vitreous Hf2Si2O5N2, reaction Si-N + NH3 → Si-NH2 + H-N of one molecule with one Si-N bond, lowest-lying among such bonds considered by rev-vdW-DF2 on r²SCAN+rVV10 geometries (remark: the same calculation in r2SCAN+rVV10 missed its lab check on reaction energies; a learned potential made the glass; the search is unsure in glasses with a metal) → product-state energy with the free molecule plus empty glass as the zero of energy (negative = more stable) -1.19 eV
the gas-phase reaction SiHMe(OEt)2 + NH3 → SiMe(NH2)(OEt)2 + H2 by ωB97M(2)//PBE0-D3(BJ) → reaction enthalpy at 298 K -60.6 kJ/mol
amorphous In-Ga-O with In:Ga = 1:1, undefected by r²SCAN (remark: such values missed their lab check; a learned potential made the glass) → mean size of the quadrupole coupling C_Q of ⁷¹Ga (highest of 4 quenched samples) 17.5 MHz, scatter (1σ) of the mean size of the quadrupole coupling C_Q of ⁷¹Ga (over 4 quenched samples) 1.0 MHz
amorphous Ta2O5 with 4.7 OH per nm², reaction C4H10O3P* + H2 → BuPO3H2 + H* at a full inhibitor layer of butylphosphonic acid (bound by BuPO3H2 + OH* → PC4H10O3* + H2O; 4.7 per nm²), 1.27 nm² cell by ωB97M-V//r²SCAN+rVV10 (remark: r2SCAN+rVV10 missed its lab check on layers' densities and losses; one patch of a glass that a learned potential made; the reference surface relaxed to a lower form; the slab has a lower form) → energy barrier with respect to the adsorbed state 1.11 eV, TS energy relative to separated reactants 0.92 eV, reaction energy to the adsorbed products, relative to the separated reactants 0.75 eV, overall energy change of reaction from isolated reactants to isolated products 2.77 eV, desorption energy of the gaseous by-product 2.02 eV
gas-phase dissociative electron attachment e⁻ + Hnacnac → nacnac + H⁻, parent molecule: N,N'-dimethyl-2,4-pentanediimine (enamine), nacnac: the neutral radical of the N,N'-dimethyl-2,4-pentanediiminato ligand by r²SCAN-D4//ωB97X-D3(BJ) (remark: not checked against measurements) → thermodynamic energy threshold E_thr at 0 K 3.05 eV
Ba (barium) in Cmcm, after r2SCAN structural relaxation, unit cell with a < c < b by HSE (remark: the structure isn't fully relaxed; the lattice has imaginary phonons at 295 K in one or more functionals) → ρ₀λ product along a (constant mean free path approximation) 37.2 ×10⁻¹⁶ Ω m², b-axis ρ₀λ figure of merit in the constant-mean-free-path approximation 40.9 ×10⁻¹⁶ Ω m², product of bulk resistivity and electron mean free path for current along c, with constant mean free path 32.9 ×10⁻¹⁶ Ω m², ρλ (constant λ, from direction-averaged σ) 36.7 ×10⁻¹⁶ Ω m²
C-type dysprosium oxide, Mg replacing Dy (Mg_Dy), Wyckoff 8a site, 6-fold coordinated by O, mean neighbour distance 2.28 Å by r²SCAN with HSE06 band edges + a polaron self-interaction correction (remark: the host's gap may be too narrow; the carriers probably lie mostly on the host's atoms; this method missed its lab check; 4f levels left out) → acceptor level (-/0) above Ev 1.15 eV, acceptor level (-/0) below Ec 4.31 eV
RuO2* → RuO* + O* on Ru(0001) precovered with 3.9 O/nm², surface cell area 1.02 nm² by rev-vdW-DF2 (remark: this method puts whole depositions too far uphill; the layer rearranges into a higher form than its reference, and a lower one may exist) → reaction energy for separately adsorbed reactants and products 0.19 eV
silicon-doped wurtzite Al0.75Sc0.25N (6.25% of the cation sites) with 2.08% compensating cation vacancies, (0001) film, -3% epitaxial strain, one Al32Sc12Si3N48 SQS supercell by r²SCAN (remark: the same calculation in r2SCAN+rVV10 missed its lab check) → optical dielectric constant normal to the c-axis 4.76, high-frequency dielectric constant parallel to the c axis 4.99
Hf2Si (dihafnium silicide) in I4/mcm, antisite–interstitial pair (Hf_Si + Si_i), minimum-energy arrangement from the configurations searched by PBEsol + dilute-defect thermodynamics with r²SCAN vibrations (remark: not checked against measurements) → log10 of the equilibrium defect site fraction (per lattice site) at 400 °C, on-stoichiometry -50.0, log10 ceq (per lattice site) at 400 °C, Hf-rich by 0.2 at.% -43.1, log10 ceq (per lattice site) at 400 °C, Si-rich by 0.2 at.% -55.3
CHCHCCHCH adsorbed on Si-terminated PtSi(011) (axes b < a < c) by r²SCAN+rVV10//rev-vdW-DF2 (remark: the same calculation in rev-vdW-DF2 missed its lab check) → formation energy ΔEf with respect to gaseous CH4 and H2 6.17 eV
O vacancy occupied by a single H atom in amorphous In-Ga-Zn-O (In:Ga:Zn = 1:4:1) by HSE06 (relaxed in HSE06) (remark: a learned potential made the glass; not checked against measurements) → site-to-site standard deviation of the minimum single-hop barrier from metal-bound H to a hydroxyl, q = +1 0.16 eV, site-to-site standard deviation of the lowest H hopping barrier, metal-to-metal hops, q = +1 0.75 eV
vacancy-compensated Zn-doped zinc-blende Al0.67Sc0.33N (12.5% of cation sites substituted, 4.17% of N sites vacant), no applied stress, one SQS realization with cell contents Al26Sc16Zn6N46 by GGA-PBEsol (remark: not checked against measurements) → lattice parameter a 4.562 Å
O vacancy holding two H in amorphous In-Zn oxide (In:Zn = 1:1), mean across sites, EF at CBM, reservoirs ½O2 and ½H2 by HSE (remark: a learned potential made the glass; not checked against measurements) → formation energy in charge state +2 1.74 eV, formation energy in charge state 0 3.91 eV
Mn-doped Rh Σ5 (310)[001] symmetric tilt grain boundary (fcc), solute coverage of one atom per 0.91 nm² by GGA-PBEsol (remark: only its sign in r2SCAN was checked against measurements) → Rice-Wang ΔW_sep per solute, most favorable free-surface site on either side of the fracture (< 0 embrittling) -0.37 eV
CF2 on the bare (110) surface of rutile TiO2, non-dissociative adsorption, θ = 0.87 nm⁻² by r²SCAN+rVV10 (remark: not checked against measurements; depends on the slab's thickness) → ΔE_ads (negative means binding) -1.66 eV